Simulation summary

cubic CGe₃Si₄ (P4̄3m), neutral carbon-on-silicon antisite (CSi), 64-atom cell, from the pure elements by DFT (PBEsol) → defect formation energy 2.5 eV
beta-tin(IV) nitride (P6₃/m), neutral tin vacancy defect (VSn), 28-atom cell, N-rich by MACE-MPA-0 (machine-learned potential) → defect formation energy 7.6 eV
tetragonal AlSb (aluminum antimonide) (I4̄m2), neutral aluminum vacancy defect (VAl), under +1.6% of biaxial strain in the (001) plane, 54-atom cell, Al-rich by PET-OMat-S (machine-learned potential) → defect formation energy 2.4 eV
rhombohedral As₃Cd₄Cs (R3̄m), neutral arsenic vacancy defect (VAs) (4-fold site), 32-atom cell, from the pure elements by SevenNet-0 (machine-learned potential) → defect formation energy 0.8 eV
rhombohedral RbAsF₆ (rubidium hexafluoroarsenate) (R3̄), neutral fluorine vacancy defect (VF), 24-atom cell, from the pure elements by DFT (PBEsol) → defect formation energy 3.9 eV
defect chalcopyrite ZnGa2Te4 (I-4), neutral Ga vacancy (site 2 of 2), 35-atom cell, from the pure elements by r2SCAN meta-GGA (remark: doubtful: it includes the strain energy of another functional's geometry) → defect formation energy 2.3 eV
monoclinic AsIn₃P₂ (Cm), neutral arsenic-on-phosphorus antisite (AsP), 30-atom cell, from the pure elements by PET-OMat-S (machine-learned potential) → defect formation energy 0.0 eV
rhombohedral GaInS₃ (R3c), neutral gallium-on-indium antisite (GaIn), 40-atom cell, from the pure elements by optB86b-vdW (remark: doubtful: it includes the strain energy of another functional's geometry) → defect formation energy 0.1 eV
rhombohedral AgBiS₂ (silver bismuth disulfide) (R3̄m), neutral bismuth-on-silver antisite (BiAg), 28-atom cell, from the pure elements by PBE+D3(BJ) (remark: doubtful: it includes the strain energy of another functional's geometry) → defect formation energy 0.8 eV
rhombohedral CuSe₂Zn (R3m), neutral selenium vacancy defect (VSe) (next to 3 Cu and 1 Zn), 28-atom cell, from the pure elements by DFT (PBE) (remark: doubtful: it includes the strain energy of another functional's geometry) → defect formation energy 1.5 eV
orthorhombic Al₂Mg (Cmmm), neutral boron in an interstitial position (Bᵢ), 36-atom cell, Mg-rich by r²SCAN+rVV10 (remark: doubtful: it includes the strain energy of another functional's geometry) → defect formation energy 0.9 eV
cubic CuS₂ (copper disulfide) (Pa3̄), neutral sulfur vacancy defect (VS), 24-atom cell, S-rich by DFT (PBEsol) → defect formation energy 1.6 eV
trigonal Cd₃MgO₆Zn₂ (P3m1), neutral zinc-on-cadmium antisite (ZnCd) (site 3 of 3), 48-atom cell, from the pure elements by rVV10 (remark: doubtful: it includes the strain energy of another functional's geometry) → defect formation energy -1.3 eV
hexagonal MoSSe (P6̄m2), neutral molybdenum vacancy defect (VMo) (next to 6 Se), 24-atom cell, from the pure elements by SevenNet-0+D3(BJ) (machine-learned potential) → defect formation energy 3.8 eV
monoclinic Ba₂LaNbO₆ (C2/m), neutral niobium-on-lanthanum antisite (NbLa), 40-atom cell, from the pure elements by MACE-MPA-0 (machine-learned potential) → defect formation energy 2.5 eV
Pb3Cd2S3Te2 (Cm), neutral Pb-on-Te antisite (site 1 of 2), 30-atom cell, from the pure elements by DFT (PBEsol) (remark: doubtful) → defect formation energy 1.9 eV